Computed values

ScCu2GaO4 (space group P312, trigonal) by DFT-PBEsol -> electron effective mass 0.60 mₑ
SnPtSe2S2, sheet, +4.5% biaxial strain in its plane by MACE-MPA-0+D3(BJ) (machine-learned potential) -> lowest optical phonon frequency at Γ (imaginary shown as negative) 81.13 cm-1
Zn2HgSeTe2 (space group I-4m2, tetragonal) by DFT-PBEsol -> calculated min. direct gap 0.162 eV
MoGe (space group P213, cubic), +2% biaxial strain in the (001) plane, other dimensions held by DFT-PBE -> mean nearest-neighbour distance 2.530 Å, minimum first-shell distance around Ge 2.530 Å, longest Ge bond length in the first coordination shell 3.149 Å
ordered Mg0.5Hg0.5S (space group P-4m2, tetragonal) by MACE-MPA-0 (machine-learned potential) -> compression modulus 52 GPa
CaCo2S4 (space group Fd-3m, cubic) by PBEsol+U -> electron effective mass 0.58 mₑ
BeCo2O3 (space group Imm2, orthorhombic), -3% biaxial strain in the (001) plane, other dimensions held by AM05 -> net spin moment 0.00 μ_B/atom
Zr2Mo2C3Si (space group P63mc), +0.75% uniaxial strain along [1-100] by DFT-r2SCAN -> mean lateral strain ε_lat -0.210 %